low quartz (SiO2), Ag interstitial, ground-state structure at each charge state q | HSE06 hybrid DFT (remark: a doubtful state; not checked against measurements) | lowest principal value of the elastic dipole (positive if it expands the crystal) (charge -1, Fermi level at the valence band top): 5.4 eV | middle principal value of the elastic dipole (positive if it expands the crystal) (charge -1, Fermi level at the valence band top): 8.8 eV | highest principal value of the elastic dipole (positive if it expands the crystal) (charge -1, Fermi level at the valence band top): 16.3 eV
cubic CoSi2 (Fm-3m), Ag interstitial | r2SCAN meta-GGA | relaxation volume (192-site supercell): 14.6 Å³ | distance from the defect atom to the nearest Si atom: 2.53 Å | Bader charge of the Ag defect atom: -0.21 e
an isolated pair of neutral N and Au atoms, lowest electronic state found, spin-unrestricted | scalar-relativistic r2SCAN | net number of unpaired spins (1.8 Å apart): 2
alpha-Al2O3 (R-3c), Hf on Al's site, charge 0, spin 1/2, about C3 symmetry, nucleus: O with 3 Al at 1.83 to 1.96 Å and 1 Hf at 2.03 Å, 2.03 Å from the atom with the most spin, mean of 3 alike | r2SCAN on HSE06 geometries (remark: in a test radical the isotropic part was over 25% off the all-electron value) | isotropic ¹⁷O hyperfine coupling a: -1.88 MHz | axial ¹⁷O hyperfine coupling b (A∥ = a + 2b): -3.22 MHz
CH3CH2I* → CH2CH2I* + H* on W(110) | rev-vdW-DF2 (remark: this method missed its lab check; further bonds break past the saddle) | activation barrier from the adsorbed reactant: 0.09 eV | energy of the transition state relative to the gas-phase reactant: -1.26 eV
polar orthorhombic HfO2 (space group 29) with cation-site Ca at 6.25% and compensating O vacancies on 3.12% of the O sublattice, 0 GPa, Hf30Ca2O62 quasirandom supercell, single configuration | r2SCAN+rVV10 | mean static permittivity (at fixed strain): 20.7 | static permittivity along the long axis a (at fixed strain): 18.7 | static permittivity along b (at fixed strain): 21.4 | static permittivity along the polar axis c (at fixed strain): 22.0
single Bi atom on freestanding 1T-HfSe2 monolayer with two Se vacancies at nearest sites on opposite faces, where the adatom comes to rest | r2SCAN+rVV10 | Bader charge of Bi: -0.94 e | shortest Bi-Hf distance: 2.88 Å
Al-substituting Mo at the [001] symmetric tilt Σ5 (310) grain boundary in CsCl-type NiAl, Al-site substitution, d = 1.9 Å from the GB plane, GB area per solute 0.78 nm² | r2SCAN meta-GGA (remark: not checked against measurements) | segregation energy from a substitutional site in bulk NiAl (negative if bound): -0.44 eV
the reaction NiCp(NO)(g) + 4 SiH2I2(g) → NiSi2(s) + CpH(g) + 2 SiI4(g) + 7/2 H2(g) + NO(g) | optB88-vdW//rev-vdW-DF2 (remark: this method missed its lab check, putting depositions too far uphill) | electronic reaction energy: -0.18 eV | reaction free energy with each gas at 1 bar (200 °C): -1.34 eV | reaction free energy with each gas at 1 bar (300 °C): -1.56 eV | reaction free energy with each gas at 1 bar (400 °C): -1.78 eV
HfZrO4 (Pc), C on O's site next to Mg on Hf's site, polar orthorhombic phase, Hf and Zr in alternate (001) planes, charge +2, at a 3-fold site of O, C1 symmetry, local vibrational mode: the 3rd highest of 3 | HSE06 at r2SCAN's lattice (remark: its lab check passed, but had no case like this; may lie within the host's longitudinal optical band) | harmonic wavenumber: 824 cm-1
V_O + Cl near the interface of a-SiO2 on a-InGaZnO4, in the amorphous InGaZnO4, 0.8 Å away from interface 1 | TASK (remark: one site in one model; shallow levels aren't counted) | stable charge across the gap of amorphous InGaZnO4: 1 e
bare cubic TaN(100), distorted, Si atom (bonded to N of the surface) of reacted SiCl4 (split into Si (on N) and 4 × Cl (on Ta)), coverage 0.65 per nm² | r2SCAN on r2SCAN+rVV10 geometries (remark: the thin slab distorts; the surface is metastable, as it has a lower form; other products may be lower) | Bader charge of Si (ground state): 1.42 e | Bader charge of Si (with the core hole, counting its charge): 1.21 e | adsorbate's gain of Bader electrons with the core hole (which overstates the charge transfer): 0.84
gas-phase reaction P(NMe2)2 → P(NMe2) + NMe2 | a collision-limit estimate on ωB97M(2)//PBE0-D3(BJ) (remark: not checked against measurements) | log10 of an upper bound on the high-pressure rate constant in s⁻¹ (200 °C): -11.1 | log10 of an upper bound on the high-pressure rate constant in s⁻¹ (300 °C): -6.0 | log10 of an upper bound on the high-pressure rate constant in s⁻¹ (400 °C): -2.3
reaction of MoOCl4 with SiH2Cl2 to form MoO(SiHCl2)Cl3 and HCl in the gas phase | CCSD(T)//ωB97X-D3(BJ) (remark: not checked against measurements) | reaction enthalpy at 298 K: 22.5 kJ/mol
an O vacancy near the interface of orthorhombic Hf0.5Zr0.5O2(100) on amorphous SiO2, 0.7 Å into the amorphous SiO2 from interface 2, at a site bonded to 1 Hf + 1 Si, Fermi level at the VBM of orthorhombic Hf0.5Zr0.5O2, against O2 molecules | HISS (remark: one site in one model; probably a metastable form; not checked against measurements) | formation energy (charge +1): 0.97 eV
third transition state in the aqueous cleavage of the Ge-O bond of GeF3-OSiH3 (a cluster model of SiGe's oxide) by HF, 3 further explicit waters, etchant at 1 mol/L, associative path; at this point: H transfer | ωB97M-V/SMD//B3LYP-D4 | Ge-O Wiberg bond order (bond to the leaving group): 0.48 | intrinsic atomic orbital charge on the central Ge: 1.86 e | intrinsic atomic orbital charge on the leaving O: -0.88 e